Computed values

HSE06 predicts that a (110)-oriented film of Mg2MnS6Sc2 (film thickness ~10 Å, plane indexed on the ordered lattice) has an E_vac − E_CBM of 3.5 eV.
HSE06 predicts that a neutral Sc-site vacancy (site 2 of 2) in LiO6Sc2Ta (R3, no. 146) (supercell of 70 atoms) has an average outward movement of the atoms coordinating the defect site of 0.173 Å and a maximum host-atom displacement of 0.919 Å.
optB88-vdW predicts that HfSi2 (C2/c, no. 15) has a density of electronic states g(E) within roughly 0.4 eV on either side of the Fermi level of 0.267 states/eV per atom.
r2SCAN gives a neutral Hf-site vacancy in CaHfO3 (Imma, no. 74) (30-atom supercell, elemental reference states) an E_form of 18.6 eV.
HSE06 predicts that a neutral Se vacancy (site 5 of 6) in YTlP2Se6 (P21) (40-atom cell, from the pure elements) (remark: doubtful: it includes the strain energy of another functional's geometry) has an E_form of 1.3 eV.
HSE06 predicts that a substitutional Y impurity at the Pt site in pyrite-type N2Pt (1/8 substitution) has a computed width of the largest electronic gap close to EF of 0.840 eV and a computed energy gap between occupied and unoccupied states of 0.000 eV.
PBEsol gives a neutral C interstitial in ZrCoZnIn (F-43m) (32-atom cell, from the pure elements) an E_form of 1.8 eV.
HSE06 predicts that BiCdSbSr2 (Cmc21, no. 36) has an average volume per atom of 35 Å3/atom.
PET-MAD-S 1.6 (machine-learned potential) predicts that neutral B at an interstitial site in Mo2Ta (P-3m1, no. 164) (36-atom supercell, Mo-rich conditions) has an E_form of 0.7 eV.
r²SCAN+rVV10 predicts that MnPtSe4 (P2/m) has a magnetic moment of 0.5 μB per atom.
PET-OMAD-S (machine-learned potential) gives the (010) surface of AlBIn2Sb4 (Cm, no. 8) (6.4 Å thick film) an E_surf of 0.4 J m⁻².
r2SCAN predicts that Cr3CAs (Cmcm) (remark: not the ground state) has a magnetic moment of 1.1 μB per atom.
HSE06+D3(BJ) gives Be substituting for Pt in 1T-PtSe2 (P-3m1) (1 in 9) (remark: doubtful: it includes the strain energy of another functional's geometry) a ΔE_sub of 0.7 eV.
HSE06 predicts that a substitutional Ti impurity at the Ta site in LaLu2O7Ta (Cmcm, no. 63) (1/4 substitution) (remark: doubtful: it includes the strain energy of another functional's geometry) has a ΔE_sub of 3.0 eV.
r2SCAN predicts that a neutral Ru-site vacancy (site 4 of 5) in PtRh4Ru5 (Pm, no. 6) (40-atom supercell, elemental reference states) has an E_form of 1.5 eV.
TM predicts that Ca4NSb2 (I4/mmm, no. 139) (remark: doubtful: it includes the strain energy of another functional's geometry) has an enthalpy of formation of -1.0 eV per atom.
PBEsol gives a (100)-oriented film of CaGa3Zn (ca. 8 Å thick, outermost calcium exchanged for europium) a magnetic moment of 0.7 μB per atom.
HSE03 gives Pt4Zn3Ga (C2/m) a density of electronic states g(E) within roughly 0.4 eV on either side of the Fermi level of 0.185 states/eV per atom.
HISS predicts that the (11-20) surface of AsIn4P2Sb (P3m1, no. 156) (10.7 Å thick film) (remark: doubtful: it includes the strain energy of another functional's geometry) has an E_surf of 0.5 J m⁻².
HSE06 predicts that Ga5GeIn2P2Sb6 (Cm, no. 8) (middle pair) (remark: doubtful: it includes the strain energy of another functional's geometry) has a pair binding energy (negative = bound) of -0.449 eV.
r2SCAN gives the (100) surface of CrP (I41md) (7.5 Å film) (remark: doubtful) an electron work function of 4.7 eV.
HSE06 predicts that the (100) surface of Rh2YZn2 (P4/mbm, no. 127) (10.8 Å thick film) has a density of electronic states g(E) within roughly 0.2 eV on either side of the Fermi level of 0.355 states/eV per atom.
PBEsol gives the (100) surface of wurtzite-derived Mg2N3Sb (15.4 Å thick film) an E_vac − E_CBM of 3.5 eV.
vdW-DF2 gives Nb3Au2 (I4/mmm) (remark: doubtful: it includes the strain energy of another functional's geometry) an enthalpy of formation of -0.1 eV per atom.
TASK gives a substitutional Cl impurity at the S site (next to 4 Zn) in MgS3Zn2 (P31m, no. 157) (1/18 substitution) (remark: doubtful: the moment doesn't fit the electron count, so bands are partly filled on this k-mesh) a net spin magnetization integrated over the cell of 0.500 μB and a largest single-site spin moment (m_max) of 0.048 μB.
r²SCAN+SOC gives the (110) surface of AuLa2Rh2 (Cmmm, no. 65) (7.6 Å thick film) (remark: doubtful: it includes the strain energy of another functional's geometry) an E_surf of 1.2 J m⁻².
r²SCAN+D4 predicts that the (001) surface of AgBiIn (Immm, no. 71) (11.7 Å thick film) has an electron work function of 4.3 eV.
HISS gives Er substituting for V in scheelite-type LuVO4 (I41/a) (1 in 8) a computed energy gap between occupied and unoccupied states of 0.452 eV, a net spin magnetization integrated over the cell of 5 μB and a largest single-site spin moment (m_max) of 3.043 μB.
HSE06 gives the (100) surface of Cu2Mg4Y3 (C2/m, no. 12) (7.7 Å thick film) (remark: doubtful: it includes the strain energy of another functional's geometry) an E_surf of 0.9 J m⁻².
PBEsol gives a substitutional Co impurity at the Fe site in Fe6Ge4HfSi2 (P6/mmm, no. 191) (1/18 substitution) (remark: doubtful) a ΔE_sub of -0.1 eV.
r²SCAN+D3(BJ)-ATM+SOC predicts that a substitutional Au impurity at the Cu site in CuRhSi2Zr (I-4m2, no. 119) (1/5 substitution) has a density of electronic states g(E) within roughly 0.4 eV on either side of the Fermi level of 0.444 states/eV per atom.
HSE06 predicts that a neutral Y-site vacancy in AgLaYZn (P4mm, no. 99) (32-atom supercell, elemental reference states) (remark: doubtful: it includes the strain energy of another functional's geometry) has an E_form of 2.1 eV.